DFT results

formula & space group & case & method & remark & result \\
\hline
monoclinic ZrO$_{2}$ & P2$_{1}$/c, monoclinic & $\mathrm{C_{O}}$, charge -1, spin 1/2, on the O site with 4 Zr at a mean 2.21 Å, about C1 symmetry, nucleus: Zr with 6 O at 2.07 to 2.32 Å and 1 C at 2.19 Å, 2.19 Å from the atom with the most spin & DD-PBE0 on HSE06 geometries & this charge is never the stable one & C$_{Q}$(⁹¹Zr) -26.2 MHz; integrated spin magnetization in the atom's Voronoi volume 0.024 electrons \\
monoclinic HfZrO$_{4}$ & Pc, monoclinic & $\mathrm{v_{O}}$-$\mathrm{v_{O}}$ pair, polar orthorhombic phase, Hf and Zr in alternate (001) planes, charge -1, spin 1/2, on the O site with 2 Hf and 2 Zr at a mean 2.19 Å and the O site with 2 Hf and 2 Zr at a mean 2.19 Å, about C1 symmetry, nucleus: Zr with 5 O at 2.12 to 2.28 Å, with the most spin & PBEsol on HSE06 geometries & not checked against measurements; this charge is never the stable one & C$_{Q}$(⁹¹Zr) -25.5 MHz \\